DFT results

| compound | case | functional | remark | s-orbital spin population in the atom's PAW sphere [electrons] | l = 1 projected spin population in the atom's PAW augmentation sphere [electrons] | n_d↑ − n_d↓ in the atom's PAW sphere [electrons] |
|---|---|---|---|---|---|---|
| amorphous InGaZnO4 of low density (5.53 g/cm³) | In atom (neighbours O at 2.05, 2.06, 2.10 and 2.11 Å; H at 2.43 Å; nearest metal Zn at 3.18 Å; 2.43 Å from the defect) at interstitial H (charge 0; as H on metal; nearest metals Zn at 1.7 Å, In at 2.4 Å, Zn at 2.7 Å, Zn at 3.0 Å and Zn at 3.8 Å) | LAK on r2SCAN geometries | a learned potential made the glass; the structure isn't a minimum in HSE06; this form is never the stable one in HSE06 | -0.005 | -0.007 | 0.000 |